Compound & Case & Method & Remark & NQCC C_Q for ¹⁷O [MHz] & EFG tensor asymmetry \\
\hline
low-density amorphous InGaZnO$_4$ (5.53 g/cm³) & O atom (neighbours Ga at 1.87 Å (which has 4 O), Zn at 1.95 Å (3 O), Zn at 2.05 Å (4 O), In at 2.38 Å (6 O); 3.64 Å from the defect) at an O vacancy holding one H (charge -1; as H on metal; the missing O was bonded to 1 Ga and 2 Zn; nearest metals Ga at 1.8 Å, Zn at 2.1 Å, Zn at 2.6 Å, In at 2.9 Å and Ga at 3.1 Å) & LAK on r2SCAN geometries & such values missed their lab check; a learned potential made the glass; the structure isn't a minimum in HSE06; it may ionize in a larger cell; metals trap two of the electrons, and in HSE06 such forms are almost never as stable as charge +1; includes a lasting rearrangement of the glass; the sign means little, as η is near 1 & -1.63 & 0.83 \\